Computed values

Crystal  Space group  System  Method  Remark  Result
4H-SiC  P6_3mc  Cl_C–O_i complex, 4H polytype, charge 0, Cs symmetry, atom: the defect's O, with 3 Si as neighbours  r2SCAN meta-GGA  -  highest local vibrational mode (LVM) frequency with only this atom allowed to move 882 cm-1; Einstein wavenumber along the intermediate principal axis (all other atoms fixed) 542 cm-1; Einstein wavenumber along the softest principal axis (all other atoms fixed) 389 cm-1
hydroxylated α-Al2O3(0001), with 5.1 terminal OH and 5.1 bridging OH per nm²  -  reaction O-H* + InMe3 → O-InMe2* + CH4 (first ligand exchange), 1.37 nm² cell  transition-state theory on r2SCAN+rVV10  this method missed its lab check on barriers  log10 of the first-order rate constant in s⁻¹ for barrier crossing from the adsorbed state at 400 °C 9.3
anatase TiO2  I4_1/amd  F_O–N_O complex, charge +1, spin 1/2, about Cs symmetry, nucleus: F with 3 Ti at 2.05 to 2.26 Å, part of the defect, 2.54 Å from the atom with the most spin  PBEsol on HSE06 geometries  this charge is never the stable one; in a test radical the isotropic part was over 25% off the all-electron value  isotropic part of the fluorine-19 hyperfine coupling -10.2 MHz; anisotropic ¹⁹F hyperfine constant b (A∥ = a + 2b) -4.62 MHz
amorphous Ga-Zn oxide (Ga:Zn = 5:1)  -  O atom (bonded to 3 Ga; to 2 Ga and 1 Zn without the defect; 3.23 Å from the defect) at interstitial H (charge -1; as a hydroxyl; nearest metals Ga at 2.4 Å, Ga at 2.5 Å, Ga at 2.5 Å, Ga at 2.6 Å and Zn at 2.6 Å)  LAK on r2SCAN geometries  such values missed their lab check; a learned potential made the glass; metals trap two of the electrons; includes a lasting rearrangement of the glass  ¹⁷O quadrupole coupling constant (C_Q) 5.43 MHz